Calculated properties

DFT-PBEsol gives the band of the O-H stretch of OH bonded to Si (one mode per cell) at the reacting site after the step H2O(g) → OH* + H* (at the two atoms of one dimer (bare Si and bare Ge)) on bare silicon (001) surface with a 2×1 reconstruction (simulation cell of 2.4 nm²) (remark: not checked against measurements; the product may have lower forms) an absolute IR intensity A per cell (E-field perpendicular to the surface) of 12 km/mol. DFT-PBEsol predicts that the band of the O-H stretch of weakly hydrogen-bonded OH bonded to Si (the higher in wavenumber of 2 such; one mode per cell) at the reacting site before the step Hf-O-H* + TiCl4 → Hf-O-TiCl3* + HCl (earlier: HfCl4 binds at O-H and loses Cl as HCl, then H2O replaces the grafted group's Cl with OH, releasing HCl (three times)) on hydroxylated (101) face of α-cristobalite SiO₂ with 4.9 OH nm⁻² present as single silanols (simulation cell of 1.6 nm²) (remark: not checked against measurements; rough, from few k-points) has an in-plane infrared intensity Ix + Iy per cell of 340 km/mol.